Task: estimate the r2SCAN+rVV10 result for the NdMg2(111) (Fd-3m)/AlN(0001)A (P6_3mc) interface (remark: this method failed a lab check: work of separation).
Answer: work of separation (WoS) 3.18 J m-2

Task: estimate the r2SCAN+rVV10 result for a vertical Bi2Se3/Sb2Te3 heterostructure of monolayers (remark: unreliable, as it has next to no gap).
Answer: binding energy between the layers 15.1 meV Å⁻², interlayer separation 3.42 Å and interlayer dipole step 0.355 eV

Task: estimate the r²SCAN result for Zn3SiO4(O2) (space group C222_1, orthorhombic).
Answer: theoretical VBM–CBM gap 2.2 eV

Q: What does r2SCAN+rVV10 give for the ScS(100) (Fm-3m)/CuAl2(211) (I4/mcm) interface?
A: The work of separation (WoS) is 1.32 J m-2, the shortest interatomic distance across the interface is 2.33 Å and the work function of ScS minus that of CuAl2 is -1.53 eV.

Q: What does r2SCAN+rVV10 with HSE06 band edges give for ZnP2(001) (P4_32_12) with a BaTiF6(10-10) (R-3m) overlayer?
A: The valence band lineup (BaTiF6 measured from ZnP2) is -5.55 eV and the conduction band lineup (BaTiF6 measured from ZnP2) is -1.04 eV.

Task: estimate the r2SCAN+rVV10 with HSE06 band edges result for Fm-3m SrF2(111) on Fdd2 Ag2O3(110).
Answer: valence band lineup (SrF2 measured from Ag2O3) -2.04 eV and conduction band lineup (SrF2 measured from Ag2O3) 5.33 eV

Q: What does r2SCAN+rVV10 give for the Ca(111)–TaN-terminated ε-Fe2N-type Ta2N(11−21) interface?
A: The interfacial cleavage energy is 2.07 J m-2, the work of adhesion (capped at twice the metal surface energy) is 1.12 J m-2, the wetting angle θ is 0 degrees and the interface spacing is 2.57 Å.

Task: estimate the r2SCAN+rVV10 result for the RuO2(100) (P4_2/mnm)/CuAl2(211) (I4/mcm) interface.
Answer: work of separation (WoS) 4.01 J m-2, shortest interatomic distance across the interface 1.75 Å and work function of RuO2 minus that of CuAl2 1.55 eV

Q: What does r2SCAN+rVV10 give for the Ta(100) (Im-3m)/ZnS(100) (F-43m) interface, coincidence cell 2?
A: The shortest interatomic distance across the interface is 2.45 Å and the dipole potential step across the interface is -2.53 eV.

Task: estimate the r2SCAN+rVV10 with HSE06 band edges result for P63mc ZnO(11-20) on Pnma CaTiO3(010).
Answer: valence band lineup (ZnO measured from CaTiO3) 0.469 eV and conduction band lineup (ZnO measured from CaTiO3) -0.936 eV

Q: What does r2SCAN+rVV10 give for P-6m2 TaN(10-10) on P42/mnm TiO2(100)?
A: The shortest interatomic distance across the interface is 2.02 Å and the dipole potential step across the interface is -0.682 eV.

Task: estimate the r2SCAN+rVV10 result for the WN(0001) (P-6m2)/YScO3(110) (Pnma) interface (remark: this method failed a lab check: work of separation).
Answer: work of separation (WoS) 2.57 J m-2

Task: estimate the r2SCAN+rVV10 result for Ti3CN (space group R3m).
Answer: density ρ 4.90 g/cm3, E_coh 6.76 eV/atom and N(EF) 0.446 per eV per atom

Task: estimate the r2SCAN+rVV10 with HSE06 band edges result for NiPS3(001) (C2/m) with a SrCO3(001) (Pnma) overlayer.
Answer: valence band lineup (SrCO3 measured from NiPS3) 0.801 eV and conduction band lineup (SrCO3 measured from NiPS3) 4.21 eV

Q: What does r2SCAN+rVV10 give for the KBr(100) (Fm-3m)/YPtSb(100) (F-43m) interface?
A: The work of separation (WoS) is 0.661 J m-2, the shortest interatomic distance across the interface is 3.20 Å and the dipole potential step across the interface is -2.05 eV.

Q: What does r2SCAN+rVV10 give for the Cu(111)–paratellurite-type TeO2(101) interface (remark: this method failed a lab check: a work of adhesion's change between two substrates)?
A: The interfacial cleavage energy is 0.780 J m-2, the work of adhesion (capped at twice the metal surface energy) is 0.780 J m-2 and the wetting angle θ is 125 degrees.